With DFT (r2SCAN), we obtain for La3BiSe2 (P-3m1) (+1% biaxial strain in the (0001) plane) a strain component in the direction normal to (0001) of -1.097 %.

With WC, we obtain for YRhZn$_4$ (F$\bar{4}$3m) a formation energy of -0.49 eV per atom.

With HLE16, we obtain for Rb$_2$MgCdF$_6$ (Fm$\bar{3}$m) (under biaxial strain of +2% in the (001) plane, other dimensions fixed) an effective mass of electrons of 0.84 m0.

Calculations on SrBi$_2$S$_4$ (R$\bar{3}$m) with HSE06+D3(BJ) yield a theoretical energy gap of 1.78 eV.

With DFT (PBEsol), we obtain for La4NiO8 (Cmmm) (+1% uniaxial strain along [001]) a volume per atom of 13.5 Å3/atom.

Calculations on ZnAg3 (Pm-3m) with DFT (PBEsol) yield an incompressibility of 116 GPa.

Calculations on Hf3Nb3Pt2 (Pmm2) with AM05 yield a density of states within about 0.2 eV of the Fermi energy of 0.668 states/eV per atom.

With N12-SX, we obtain for RhNi$_3$Al$_4$ (P4/mmm) a theoretical energy gap of 0.00 eV.